First-principles data

Task: estimate the LDA on r²SCAN+rVV10 geometries result for an unsupported 4-cation-layer (011) slab cleaved from ferroelectric o-Hf0.5Zr0.5O2 (Pca21) (polarized along c, alternating planes of hafnium and zirconium, F⁻ attached to the positive face and fluorine substituted for oxygen on the negative face, 1 of each per 37 Å²) (remark: not checked against measurements; the bare film is only metastable).
Answer: energy change from the bare film (per pair of charges put on the faces, taking up HF and giving off H2O, negative if favorable) -4.370 eV

Task: estimate the r²SCAN+rVV10//rev-vdW-DF2 result for the reaction Si2H6* + Cl* → SiH3SiH2* + HCl* on Si/Ti-terminated C54-TiSi2(131) (axes a < b < c) (remark: the same calculation in rev-vdW-DF2 missed its lab check; only an estimate, as no saddle converged; a reactant or product has no intact minimum).
Answer: activation barrier from the separately adsorbed reactants 2.33 eV

Task: estimate the r²SCAN+rVV10 result for the reaction Ta-N + CH3OH → Ta-OCH3 + H-N of one molecule with one Ta-N bond in a-Ta3N5 (a single bond of length 2.11 Å selected for low TS energy, target Ta bound to 6 N, departing N bound to 4 Ta at 95°, 119° and 148° from the bond) (remark: barely checked against measurements; a learned potential made the glass; other bonds change too; probably about 0.2 eV too low, to judge by coupled cluster on molecules; the search is unsure in glasses with a metal; the attacked bond doesn't fully break).
Answer: transition-state energy (relative to the free gas and the empty glass) 1.13 eV and activation barrier (from the molecule's lowest state beside the bond) 0.59 eV

Task: estimate the r²SCAN+rVV10 result for the reaction Ta-O + H2S → Ta-SH + H-O of one molecule with one Ta-O bond in a-Ta2O5 (single typical site: bond length 1.9 Å, Ta under attack with 6 O neighbors, departing O with 2 Ta neighbors and a bond angle of 141°) (remark: not checked against measurements; a learned potential made the glass; other bonds change too; the search is unsure in glasses with a metal).
Answer: energy of the molecule beside the bond before it reacts (relative to the free gas and the empty glass) 1.68 eV

Q: What does HSE06 hybrid DFT give for Zr_Al–Be_Al in AlN (charge +1, spin 1/2, about C1 symmetry, nucleus: Al with 4 N at 1.87 to 1.89 Å, 1.88 Å from the atom with the most spin) (remark: the isotropic part lacks core polarization)?
A: The principal ²⁷Al hyperfine value (smallest in size) is -25.6 MHz, the principal ²⁷Al hyperfine value (middle in size) is -28.7 MHz and the principal ²⁷Al hyperfine value (largest in size) is -29.4 MHz.

Q: What does r²SCAN on r²SCAN+rVV10 geometries give for a Cl atom (bonded to Hf, and to Pd of the surface; one of 3 alike) of intact adsorbed HfCl4 on bare Pd(111) slab (surface concentration Γ = 0.95 nm⁻²)?
A: The Bader charge of Cl (ground state) is -0.53 e, the Bader charge of Cl (with the core hole, counting its charge) is -0.01 e and the adsorbate's gain of Bader electrons with the core hole (which overstates the charge transfer) is 0.57.

Task: estimate the HSE06 hybrid DFT result for vanadium (V, which isn't a vacancy) on Zr's site in monoclinic ZrO2 (P21/c) (charge -2, spin 3/2, about C1 symmetry, nucleus: O with 3 Zr at 2.11 to 2.21 Å and 1 V at 2.21 Å, 2.21 Å from the atom with the most spin).
Answer: isotropic ¹⁷O hyperfine coupling a 1.66 MHz, axial ¹⁷O hyperfine coupling b (A∥ = a + 2b) 0.29 MHz, quadrupole coupling eQVzz/h of ¹⁷O -0.82 MHz, field-gradient asymmetry η 0.43, net spin on the atom (in its Voronoi cell) 0.030 electrons and net s spin on the atom (in its PAW sphere) -0.001 electrons

Q: What does DFT (PBEsol) give for PtAl2 (Fm-3m) (fluorite, sheared on the (111) plane in the [-1-12] direction, all other stresses relaxed to zero) (remark: the same calculation in r2SCAN missed its lab check; in r2SCAN an instability sets in before the peak)?
A: The ideal shear strength (first peak of the true stress) is 2.51 GPa.

Task: estimate the rev-vdW-DF2 result for the band of the O-H stretch of OH bonded to three Mo (one mode per cell) at the reacting site after the step H2O → OH* + H* (H2O dissociates at a bond to H) on bare Mo(110) (1.1 nm² cell) (remark: such values missed their lab check in r2SCAN+rVV10; the product may have lower forms).
Answer: harmonic wavenumber 3600 cm-1

Task: estimate the HSE06 hybrid DFT result for Ru_Al in α-Al2O3 (R-3c) (charge +1, spin 1, about C1 symmetry, nucleus: O with 3 Al at 1.86 to 2.02 Å and 1 Ru at 1.95 Å, 1.95 Å from the atom with the most spin).
Answer: isotropic ¹⁷O hyperfine coupling a -2.72 MHz, axial ¹⁷O hyperfine coupling b (A∥ = a + 2b) 4.04 MHz, net spin on the atom (in its Voronoi cell) 0.080 electrons, net s spin on the atom (in its PAW sphere) 0.001 electrons and net p spin on the atom (in its PAW sphere) 0.052 electrons

Q: What does rev-vdW-DF2 give for the reaction Ni(EtCp)2* → Ni(EtCp)* + (EtCp)* on Al/Ni-terminated NiAl(110) precovered with 1.8 CH3CH(CH2)CH3 per nm² (1.64 nm² surface supercell) (remark: this method missed its lab check on clean surfaces' barriers; DFT didn't follow the whole path)?
A: The activation barrier from the adsorbed reactant is 0.99 eV and the energy of the transition state relative to the gas-phase reactant is -0.21 eV.

Q: What does r²SCAN-D4/SMD//B3LYP-D4 give for the aqueous cleavage of the Si-O bond of Si(OSiH3)(OH)2-OSiH3 (a cluster model of SiO2) by HF2⁻ (2 further explicit waters, etchant at 1 mol/L, associative path) (remark: this method missed its lab check; in ωB97M-V/SMD it lies below a neighboring minimum, so is no barrier from that side)?
A: The Gibbs energy of the second transition state relative to the separated reactants (H transfer, 25 °C) is 26.4 kJ/mol.

Q: What does HSE06-D3(BJ)//r²SCAN+rVV10 give for the reaction Sc(acnac)2* + F* + Hacnac(g) → Sc(acnac)3* + HF(g) (acnac = 4-iminopent-2-en-2-olate) at a top Sc atom (originally bonded to 5 F) on ScF3(100) at its fivefold site (1.62 nm² cell) (remark: not checked against measurements; a state may be metastable; crowded by its periodic images; includes a rearrangement of the surface)?
A: The reaction energy of the ligand's uptake is 0.81 eV.

Task: estimate the r²SCAN+rVV10 result for the ligand transfer F* + TiCl4 → Cl* + TiFCl3, which hands Cl to a top Sn atom (originally bonded to 6 F; already with 2 Cl in place of as many F) on (001)-oriented SnF4 surface (surface unit cell of 1.65 nm²) (remark: not checked against measurements; a state may be metastable).
Answer: reaction energy (from the separated reactants to the separated products, in the surface's lowest form found) 0.10 eV

Task: estimate the HSE06 on r²SCAN geometries result for an O atom (bonded to 3 In and 1 Zn; 3.92 Å from the defect) at interstitial H (charge -1; as a hydroxyl; nearest metals In at 2.4 Å, In at 2.7 Å, In at 2.7 Å, In at 3.3 Å and In at 3.4 Å) in amorphous In-Zn mixed oxide with a molar In-to-Zn ratio of 2:1 (remark: such values missed their lab check; a learned potential made the glass; it may ionize in a larger cell; metals trap two of the electrons, and in HSE06 such forms are almost never as stable as charge +1).
Answer: quadrupole coupling C_Q of ¹⁷O -0.96 MHz

Q: What does r²SCAN with semicore states give for an In atom (bonded to 6 O at 2.14 to 2.32 Å) in amorphous In-Ga oxide (In:Ga = 2:1) (defect-free, quenched sample 7) (remark: such values missed their lab check, which had only other elements; a learned potential made the glass; the sign means little, as η is near 1)?
A: The quadrupole coupling C_Q of ¹¹⁵In is 154 MHz.

Task: estimate the optB88-vdW//rev-vdW-DF2 result for AlH2Cl(ads) → AlH2(ads) + Cl(ads) on Al-terminated Ni2Al3(10-11) (remark: the same calculation in rev-vdW-DF2 missed its lab check).
Answer: activation barrier from the adsorbed reactant 0.26 eV and energy of the transition state relative to the gas-phase reactant -2.10 eV

Task: estimate the DFT (PBEsol) result for the band of the Hf-N stretch of NH2 bonded to Hf (mixed with the rock of NH2 bonded to Hf; one mode per cell) at the reacting site after the step O-HfI3* + NH3 → O-HfI2(NH2)* + HI (earlier: HfI4 binds at O-H and loses I as HI) on OH-terminated α-cristobalite SiO2(101) with 4.9 single Si-OH groups per nm² (1.6 nm² supercell) (remark: not checked against measurements; another conformer than in r2SCAN+rVV10; the product may have lower forms).
Answer: infrared intensity (per cell, field normal to the surface) 0.3 km/mol

Q: What does r2SCAN meta-GGA give for vacant O site in amorphous In–W–Zn oxide (In:W:Zn = 3:1:2) (remark: a learned potential made the glass; not checked against measurements)?
A: The standard deviation over sites of the lowest single-hop barrier (charge +2, the vacancy moves) is 0.31 eV.

Q: What does r²SCAN+rVV10 give for the removal of one surface atom as GeCl2(g) on originally adsorbate-free Ge(100) with buckled dimer rows in p(2×2) order, with 7.8 Cl nm⁻² added by adsorption (surface unit cell of 1.28 nm²) (remark: not checked against measurements; a rebuilt layer, which a real surface needn't reach; an upper bound)?
A: The removal energy (at the easiest site found, with any ligands taken from the surface) is 1.01 eV.

Q: What does r2SCAN meta-GGA give for an O atom (bonded to 2 In and 1 Ga; to 2 In, 1 Ga and 1 Zn without the defect; 1.91 Å from the defect) at an O vacancy (charge +2; the missing O was bonded to 2 In and 2 Ga; nearest metals In at 2.2 Å, Ga at 2.3 Å, Ga at 2.4 Å, In at 2.7 Å and Ga at 3.3 Å) in amorphous InGaZnO4 (remark: such values missed their lab check; a learned potential made the glass)?
A: The quadrupole coupling C_Q of ¹⁷O is 3.89 MHz and the field-gradient asymmetry η is 0.89.

Task: estimate the ωB97M-V//r²SCAN+rVV10 result for the ligand transfer F* + TiCl4 → Cl* + TiFCl3, which hands Cl to a top Ga atom (originally bonded to 5 F) on amorphous GaF3 (1.39 nm² cell) (remark: not checked against measurements; one site of one small amorphous model).
Answer: energy of the most strongly bound state found (relative to the separated reactants) -2.33 eV and reaction energy (from the most strongly bound state found to the separated products) 1.68 eV

Q: What does r2SCAN meta-GGA give for Ag migration by the interstitial mechanism in zinc-blende GaAs (F-43m) (path: the lowest for long-range travel, charge +1) (remark: a rival form or path lies close; this method missed its lab check)?
A: The lowest principal value of the saddle's elastic dipole less the ground state's orientation average (positive if it expands the crystal) is -1.1 eV, the middle principal value of the saddle's elastic dipole less the ground state's orientation average (positive if it expands the crystal) is 3.1 eV and the highest principal value of the saddle's elastic dipole less the ground state's orientation average (positive if it expands the crystal) is 3.1 eV.

Q: What does ωB97X-D3(BJ) give for the transition state of the gas-phase protolysis SiH(N(CH3)2)3 + HCl → SiHCl(N(CH3)2)2 + HN(CH3)2 (along the singlet reaction coordinate)?
A: The Si-N distance (breaking bond) is 2.08 Å, the Si-N Mayer bond order (breaking bond) is 0.58, the H-Cl distance (breaking bond) is 2.22 Å, the H-Cl Mayer bond order (breaking bond) is 0.08, the Si-Cl distance (forming bond) is 2.31 Å and the Si-Cl Mayer bond order (forming bond) is 0.83.